DFT results

Compound  Space group  Case  Functional  Remark  Result
CoPt2Pd2  I4/mmm, no. 139  (110) surface plane, 3.8 Å film  hybrid DFT (HSE06)  -  calculated bandgap energy 0.00 eV
K2BaMo2O8  R-3m, no. 166  Cr dopant on a Mo site, 1 in 4  DD-RSH-CAM  -  calculated widest band gap in the vicinity of the Fermi level 6.819 eV; calculated HOMO-LUMO energy gap ΔE_HL 6.819 eV
Ge5Si2  Imm2, no. 44  neutral vacant Ge site (site 6 of 6), 28-atom cell, Ge-rich  DFT (r2SCAN)  -  E_form 2.97 eV
BaCa2MgSe4  Cmcm, no. 63  -  SevenNet-l3i5 (machine-learned potential)  -  E_f -1.79 eV per atom
CoPt2Cu  P4/mmm, no. 123  (110) surface plane, 3.8 Å film  hybrid DFT (HSE06)  doubtful: the cells may be in different spin or electronic states, so their differences needn't come from the stated change  electron work function 5.11 eV
Ca3MoO6  R-3, no. 148  vanadium dopant on a Mo site (site 2 of 2), 1 in 4  vdW-DF2  -  net spin magnetic moment per cell 1 μ_B; largest local magnetic moment (spin contribution) 0.150 μ_B
Fe3Co3Pt2Ni2  Pm, no. 6  -  DFT (LDA)  -  DOS near E_F (about ±0.4 eV) 1.038 states/eV per atom; spin polarisation in the vicinity of the Fermi level -42.03 %; largest local magnetic moment (spin contribution) 2.731 μ_B
Y3Pd2Ga  P4/mmm, no. 123  Zr dopant on an Y site (8-fold site), 1 in 12  GAM  doubtful: it includes the strain energy of another functional's geometry  substitution energy 0.76 eV
TeS2  C2, no. 5  isolated sheet, 1 layer  r2SCAN+D4  -  valence band maximum below the vacuum level 5.87 eV
In5AlAs6  R3, no. 146  neutral vacant As site (site 3 of 4), 48-atom cell  DFT-PBEsol  -  calculated widest band gap in the vicinity of the Fermi level 0.613 eV; calculated HOMO-LUMO energy gap ΔE_HL 0.000 eV
Al2NP  P-4m2, no. 115  neutral interstitial P, 32-atom cell  rev-vdW-DF2  doubtful: the average over energy may be far from the value at the Fermi level itself, and can even change the other way  DOS near E_F (about ±0.4 eV) 0.111 states/eV per atom
Ca2La3Ir2  C2/m, no. 12  (110) surface plane, 7.5 Å film  DFT-PBEsol  -  surface energy per unit area 0.91 J/m²
Rh2PdSn  I4/mmm, no. 139  neutral vacant Rh site, 32-atom cell, from the pure elements  DFT (r2SCAN)  -  E_form 0.51 eV
BaMg2PtSi  I4mm  neutral Mg vacancy, 25-atom cell, from the pure elements  DFT-PBEsol  -  E_form 2.03 eV
TmHg  Pm-3m, no. 221  -  hybrid DFT (HSE06)  -  net magnetization 0.78 Bohr magnetons per atom
Pd6AuZn2  Fmmm, no. 69  (010) surface plane, 10.9 Å film  DFT-PBEsol  -  electron work function 5.07 eV